Computed values

At the r2SCAN+rVV10 level, a bilayer of GaSe-type In2SeTe (Se-In-In-Te from the bottom) in AbbA CbbC stacking (stacking written from the bottom layer up, anion sites capitalized) (remark: not checked against measurements) shows a relative stacking energy (reference: AbbA BaaB) of -1.03 meV per unit cell, an electrostatic potential step Δφ across the slab (vacuum above minus below) of 503.3 mV and an electron transfer between the layers (positive when the upper layer gains electrons) of 2.20 ×10¹² cm⁻².

At the LDA level, a bilayer of GaSe-type GaInTe2 (Te-Ga-In-Te from the bottom) in AbbA CbbC stacking (stacking written from the bottom layer up, anion sites capitalized) (remark: not checked against measurements) shows a relative stacking energy (reference: AbbA BaaB) of -6.18 meV per unit cell, a d_int (distance between the layers' facing atomic planes) of 3.087 Å, an electrostatic potential step Δφ across the slab (vacuum above minus below) of -235.6 mV, an interlayer shear phonon frequency with the layers treated as rigid of 15.7 1/cm and a layer-breathing mode (LBM) frequency for rigid layers of 21.0 1/cm.

At the r2SCAN+rVV10 level, a bilayer of GaSe-type GaInS2 (S-In-Ga-S from the bottom) on GaSe-type GaInS2 (S-Ga-In-S from the bottom) in AbbA CbbC stacking (stacking written from the bottom layer up, anion sites capitalized) (remark: not checked against measurements) shows a relative stacking energy (reference: AbbA BaaB) of 5.78 meV per unit cell, a d_int (distance between the layers' facing atomic planes) of 3.085 Å, an interlayer shear phonon frequency with the layers treated as rigid of 14.0 1/cm and a layer-breathing mode (LBM) frequency for rigid layers of 26.6 1/cm.

At the optB86b-vdW level, a bilayer of GaSe-type Ga2SeTe (Se-Ga-Ga-Te from the bottom) midway between AbbA BaaB and AbbA CbbC stacking (stacking written from the bottom layer up, anion sites capitalized) (remark: not checked against measurements; sensitive to the choice of valence shells) shows a relative stacking energy (reference: AbbA BaaB) of 14.75 meV per unit cell and a d_int (distance between the layers' facing atomic planes) of 3.435 Å.